Calculated properties

According to HSE06 (partly with r²SCAN force constants) + T-matrix and Boltzmann transport, S_C in 3C-SiC in F-43m, #216 (net charge +2 per defect, number density 1 x 10^20/cm^3, scattering by free charge carriers excluded) (remark: the same calculation in r2SCAN missed its lab check on dopants that give free carriers; the defect's scattering is probably a little low; may not be converged in the phonon mesh) has a lattice thermal conductivity at 200 K of 534 W/(m K), a lattice thermal conductivity at 400 K of 243 W/(m K) and a lattice thermal conductivity at 600 K of 163 W/(m K).

At the r²SCAN+rVV10//rev-vdW-DF2 level, AlF/Ru(0001) (cell cross-section 1.02 nm^2) (remark: not checked against measurements; lies above a mixture of thinner and denser layers in rev-vdW-DF2) shows a mean adsorption energy per adsorbate (negative if bound) (3.9 per nm²) of -3.83 eV, a mean adsorption energy per adsorbate (negative if bound) (5.9 per nm²) of -3.77 eV and a mean adsorption energy per adsorbate (negative if bound) (9.8 per nm²) of -3.85 eV.

According to scalar-relativistic r²SCAN, the Ba + Pb system (two neutral atoms in free space) (lowest state found, E_int/V_nn, with V_nn the nuclear repulsion energy) (remark: not checked against measurements) has a screening function (0.9 Å apart) of 0.00832, a screening function (1 Å apart) of 0.00590 and a screening function (1.1 Å apart) of 0.00423.

According to scalar-relativistic Hartree-Fock, an isolated pair of neutral Ca and V atoms (lowest electronic state found, relative to the separate atoms) (remark: not checked against measurements) has an interaction energy (0.5 Å apart) of 925.2 eV, an interaction energy (0.6 Å apart) of 543.9 eV, an interaction energy (0.7 Å apart) of 314.4 eV, an interaction energy (0.8 Å apart) of 188.2 eV, an interaction energy (0.9 Å apart) of 122.7 eV and an interaction energy (1 Å apart) of 82.04 eV.

At the LAK on r²SCAN geometries level, a Zn atom (bonded to 4 O at 1.89 to 2.08 Å) in amorphous phase of In-Ga-Zn-O with 1:1:4 cation stoichiometry (undefected host, quenched structure no. 4) (remark: such values missed their lab check; a learned potential made the glass) shows a quadrupole coupling C_Q of ⁶⁷Zn of -21.5 MHz.

At the ωB97M-V//PBE0-D3(BJ) level, the gas-phase reaction GaH3(OMe2) → GaH3 + Me2O (remark: this method missed its lab check) shows a bond dissociation enthalpy at 298 K of 63.6 kJ/mol, a Gibbs energy of reaction at 298 K and 1 bar of 25 kJ/mol, a Gibbs energy of reaction at 500 K and 1 bar of -1 kJ/mol and a Gibbs energy of reaction at 700 K and 1 bar of -27 kJ/mol.

At the DD-RSH-CAM level, B on Ga's site in ZnInGaO4 in R3m shows an emission width at 300 K (electron capture at charge +1) of 0.67 eV.

According to r²SCAN, ZrO2 (polar orthorhombic Pca2₁) doped with Y on 6.25% of the cation sublattice and charge-balanced by vacancies on 1.56% of O sites ((001) film, -1% biaxial strain, one Zr30Y2O63 SQS) (remark: not checked against measurements) has a mean static permittivity (at fixed strain) of 25.1, a static permittivity normal to the film (at fixed strain) of 28.5, a mean optical permittivity of 4.95, a static permittivity along the long axis a (at fixed strain) of 21.0, a static permittivity along b (at fixed strain) of 25.8 and a static permittivity along the polar axis c (at fixed strain) of 28.5.

According to B3LYP-D4/C-PCM, the first intermediate in the aqueous cleavage of the Ge-N bond of Ge(OH)3-NH2 (a cluster model of the oxidised surface of a nitride of Ge) by H2O2 (keeping its O-O bond) (3 further explicit waters, etchant at 1 mol/L, associative path; at this point: adduct) has a Ge-N distance (bond to the leaving group) of 2.066 Å.

According to r²SCAN, a Ga atom (neighbours O at 1.78, 1.81 and 1.81 Å; H at 1.88 Å; nearest metal In at 3.06 Å; 1.88 Å from the defect) at an O vacancy holding two H (charge +1; as H2; the missing O was bonded to 1 In and 2 Ga; nearest metals Ga at 1.9 Å, Ga at 2.2 Å, In at 2.4 Å, Ga at 3.3 Å and Ga at 3.6 Å) in non-crystalline In-Ga oxide of metal composition In:Ga = 1:5 (remark: not checked against measurements; a learned potential made the glass; this method's Ga and In couplings were 30 to 70% too small in two measured radicals; the isotropic part lacks core polarization; this form is never the stable one in HSE06) has an isotropic ⁶⁹Ga hyperfine coupling of 212 MHz, a principal ⁶⁹Ga hyperfine value (smallest in size) of 187 MHz, a principal ⁶⁹Ga hyperfine value (middle in size) of 193 MHz and a principal ⁶⁹Ga hyperfine value (largest in size) of 255 MHz.

According to transition-state theory with Eckart tunneling on ωB97M-V//ωB97X-D3(BJ), the gas-phase reaction Si(CH3)3(OCH3) + Si(OH)3(Si(OH)3) → Si(CH3)3(Si(OH)3) + Si(OH)3(OCH3) (second reactant: a molecular model of an oxygen vacancy, which is an Si-Si bond; surface modeled: silica) (remark: not checked against measurements) has a log10 of the rate constant in cm³ molecule⁻¹ s⁻¹ (100 °C, high-pressure limit) of -35.5, a log10 of the rate constant in cm³ molecule⁻¹ s⁻¹ (200 °C, high-pressure limit) of -31.7, a log10 of the rate constant in cm³ molecule⁻¹ s⁻¹ (300 °C, high-pressure limit) of -29.3 and a log10 of the rate constant in cm³ molecule⁻¹ s⁻¹ (400 °C, high-pressure limit) of -27.5.

According to CCSD(T)//PBE0-D3(BJ), the gas-phase reaction SiH3(nPr) → SiH2 + C3H8 (remark: the same calculation in ωB97M-V missed its lab check) has an activation enthalpy at 298 K (one step) of 288.4 kJ/mol.